{"compound": "cubic SrCa3O4", "space_group": "Pm-3m", "system": "vacancy on the Ca sublattice", "method": "r2SCAN with HSE06 band edges", "zero-phonon line energy E_ZPL for capture of an electron by the defect with charge -1 [eV]": 3.86, "relaxation energy for electron capture in charge state -1 [eV]": 0.79, "average vibrational quantum for electron capture by a centre of charge -1 [meV]": 48, "lower bound on the electron–phonon coupling strength (Huang–Rhys S) for electron capture at defect charge -1": 16.4, "classical nonradiative multiphonon (NMP) barrier for electron capture in charge state -1 [eV]": 3.01, "vertical emission energy for radiative electron capture by the -1 state [eV]": 3.08}
{"compound": "Gd2WO6", "space_group": "P212121", "system": "Gd migration by the interstitial mechanism, charge: 3, path: the easiest", "method": "r2SCAN on a learned potential's paths", "migration barrier [eV]": 0.47}
{"compound": "ZnInAsTe", "space_group": "R3m", "system": "Al on Zn's site, in the growth that favours it most", "method": "r2SCAN+rVV10 with HSE06 band edges", "energy of formation for net charge +1 with the electron chemical potential at the VBM [eV]": -0.40, "energy of formation for net charge 0 with the electron chemical potential at the VBM [eV]": 0.61}
{"compound": "orthorhombic K2HgCl4·H2O", "space_group": "Pbam", "system": "(001) facet, top layer 2 H, then 2 Cl, from the bulk band edges", "method": "r2SCAN", "CBM depth below vacuum [eV]": 3.81}
{"compound": "Rb2Ag4S3", "space_group": "C2/m", "method": "r2SCAN with HSE06 band edges", "remark": "only lower bounds", "n-type doping limit below the CBM [eV]": 0.29}
{"compound": "Hg3ZrS2Cl6", "space_group": "P21/c", "system": "(11-1) surface, ending in Hg over Cl", "method": "r2SCAN+rVV10", "specific surface energy [J/m²]": 0.31}
{"compound": "Ag3(NO3)2(N3)", "space_group": "Cmc21", "system": "(100) surface, ending in O over NO", "method": "r2SCAN", "specific surface energy [J/m²]": 0.35}
{"compound": "zinc blende CdTe", "method": "r2SCAN+rVV10", "energy above hull (E_hull) [meV atom⁻¹]": 0.0, "cohesive energy of the solid [eV per atom]": 2.43, "density [g cm⁻³]": 5.75, "formation energy with SOC [eV per atom]": -0.509, "lab value": "cohesive energy 2.08 eV per atom (β, 298 K), density 5.86 g/cm³ (cubic), formation enthalpy -92.5 kJ/mol (single crystal, 298 K)"}
{"compound": "Ga0.967B0.033P", "space_group": "P6_3mc", "system": "chemically disordered alloy", "method": "HSE06", "calculated band gap [eV]": 2.17}
{"compound": "Pd4Se", "space_group": "P-421c", "system": "(001) surface, ending in half a plane of Se over 2 Pd", "method": "r2SCAN", "specific surface energy [J/m²]": 1.20}
{"compound": "HfSiO4", "space_group": "I41/amd", "system": "Hf vacancy", "method": "r2SCAN", "remark": "v_Hf(-4) may not be converged", "(4−/2−) thermodynamic transition level above the valence band edge [eV]": 1.22}
{"compound": "orthorhombic ScSbTe3", "space_group": "Pnma", "system": "Cr atom occupying a Sc lattice site, in the growth limit that most favours this defect", "method": "r2SCAN+rVV10 with HSE06 band edges", "defect formation energy with E_F halfway between the VBM and CBM [eV]": 0.15}
{"compound": "hexagonal MoTeS", "space_group": "P6_3mc", "method": "r2SCAN+rVV10", "E_exf [meV Å⁻²]": 29.3, "E_exf per atom [meV atom⁻¹]": 95, "electrostatic potential step across the monolayer [eV]": 1.52, "layer thickness between outermost atomic planes [Å]": 3.36}
{"compound": "Al17O21N3", "space_group": "P1", "system": "C on N's site, site 1a at 0.48 0.24 0.51, in the growth that favours it most", "method": "r2SCAN with HSE06 band edges", "defect formation energy with E_F halfway between the VBM and CBM [eV]": 2.30}
{"compound": "rhombohedral Sr3ScRhO6", "space_group": "R-3c", "system": "neutral vacancy on the Rh sublattice, Rh-rich chemical potentials", "method": "r2SCAN", "defect formation energy [eV]": 3.55}
{"compound": "monoclinic Y4Ga2O9", "space_group": "P2_1/c", "system": "H interstitial, in the growth limit that most favours this defect", "method": "r2SCAN with HSE06 band edges", "energy of formation for net charge +1 with the electron chemical potential at the VBM [eV]": -2.16, "energy of formation for net charge 0 with the electron chemical potential at the VBM [eV]": 2.23, "energy of formation for net charge -1 with the electron chemical potential at the VBM [eV]": 4.74}
{"compound": "monoclinic Mg(NH3)(H5BN)2", "space_group": "P2_1/c", "system": "(001) facet, top layer N (out of NH), then half a plane of H, H (out of NH) and HB", "method": "r2SCAN+rVV10", "specific surface energy [J/m²]": 0.45}
{"compound": "monoclinic La2CuS4", "space_group": "P2_1/c", "system": "(001) facet, top layer S, then La", "method": "r2SCAN", "outward relaxation of surface S atoms relative to the slab center [Å]": 0.05}
{"compound": "monoclinic NaZnPO4", "space_group": "P2_1/c", "system": "Mg atom occupying a Na lattice site, in the growth limit that most favours this defect", "method": "r2SCAN with HSE06 band edges", "remark": "further charges may be stable", "defect formation energy with E_F halfway between the VBM and CBM [eV]": 0.15}
{"compound": "monoclinic MgZn3F8", "space_group": "Cm", "system": "(110) facet, top layer F, then F and Mg, from the bulk band edges", "method": "HSE06", "CBM depth below vacuum [eV]": 2.95}
{"compound": "Ba2Hf7O16", "space_group": "R-3", "system": "neutral O vacancy, site 6c at 0 0 0.43, O-rich", "method": "r2SCAN", "defect formation energy [eV]": 6.60}
{"compound": "Na3La9O3(BO3)8", "space_group": "P-62m", "system": "(10-12) surface, ending in O (out of O2B) over half a plane of O, LaO, OB (out of O2B) and NaLaO4B2, from the bulk band edges", "method": "HSE06", "ionisation energy [eV]": 6.34}
{"compound": "tetragonal GaAlSb2", "space_group": "P-4m2", "system": "Sb self-interstitial", "method": "HSE06", "(0/+) thermodynamic transition level above the valence band edge [eV]": 0.21, "(0/+) thermodynamic transition level below the conduction band edge [eV]": 0.89, "(−/0) thermodynamic transition level above the valence band edge [eV]": 0.66, "(−/0) thermodynamic transition level below the conduction band edge [eV]": 0.44}
{"compound": "tetragonal NaAlH4", "system": "(001) facet, top layer 2 H, then NaAl, from the bulk band edges", "method": "HSE06", "CBM depth below vacuum [eV]": 1.39}
{"compound": "orthorhombic Zr4GeN2", "space_group": "Cmcm", "system": "(001) facet, top layer ZrGe, then Zr", "method": "r2SCAN", "workfunction [eV]": 3.68}
{"compound": "tetragonal AgCuAl2Se4", "space_group": "I-42m", "system": "antisite Cu on the Ag sublattice, in the growth limit that most favours this defect", "method": "r2SCAN with HSE06 band edges", "defect formation energy with E_F halfway between the VBM and CBM [eV]": -0.10}
{"compound": "Y3Ga5O12", "space_group": "Ia-3d", "system": "Ga on Y's site", "method": "r2SCAN with HSE06 band edges", "remark": "further charges may be stable", "zero-phonon line energy E_ZPL for capture of an electron by the defect with charge +1 [eV]": 4.18, "relaxation energy for electron capture in charge state +1 [eV]": 1.13, "average vibrational quantum for electron capture by a centre of charge +1 [meV]": 54, "lower bound on the electron–phonon coupling strength (Huang–Rhys S) for electron capture at defect charge +1": 21.0, "classical nonradiative multiphonon (NMP) barrier for electron capture in charge state +1 [eV]": 2.05, "vertical emission energy for radiative electron capture by the +1 state [eV]": 3.05}
{"compound": "β-Ga2O3", "space_group": "C2/m", "system": "Zr–Ca defect pair (Zr_Ga–Ca_Ga)", "method": "HSE06", "pairing energy for Fermi level at the host's own trapped hole's level (energy released on pairing) [eV]": 0.06, "pairing energy for Fermi level in the middle of the gap (energy released on pairing) [eV]": 0.55, "pairing energy for Fermi level at the conduction band minimum (energy released on pairing) [eV]": 0.55, "pairing energy for neutral defects (energy released on pairing) [eV]": 3.97}
{"compound": "tetragonal KNaPrNbO5", "space_group": "P4/nmm", "system": "(001) facet, top layer half a plane of K, then O", "method": "r2SCAN", "remark": "4f levels left out", "lowest empty surface level below the bottom of the conduction band [eV]": 0.26, "half the trace of the surface stress tensor (tensile positive) [N/m]": 0.0}
{"compound": "rhombohedral Li2(BH4)(NH2)", "space_group": "R-3", "system": "(11-20) facet, top layer H, then 2 H and Li, from the bulk band edges", "method": "r2SCAN", "ionisation energy [eV]": 5.89}
{"compound": "Y12Ni6Pb", "space_group": "Im-3", "system": "(100) surface, ending in 4 Y over Ni", "method": "r2SCAN", "workfunction [eV]": 3.11}
{"compound": "monoclinic Sc2FeGe2", "space_group": "C2/m", "system": "(20-1) facet, top layer Sc, then Ge", "method": "r2SCAN", "half the trace of the surface stress tensor (tensile positive) [N/m]": 0.8}